DFT (r2SCAN) predicts that Fe2RhAl4 in P2/m (remark: metallic, and in good metals electrons carry most of the heat) has a bulk over shear modulus of 1.60, a longitudinal sound speed of 6.69 km/s, a transverse sound speed of 3.91 km/s, a mean sound speed of 4.33 km/s, a Debye temperature of 534 K and a minimum lattice thermal conductivity of 1.4 W/(m K). DFT (r2SCAN) gives Ti4NbAu3 in P4/mmm a volume of 17.2 Å³ per atom.